First-principles data

We ran r²SCAN on ZnIr$_2$YLa [Pmmm] (1/1 superlattice) and found that its average nearest-neighbor distance around Y (CN = 15) is 3.311 angstrom.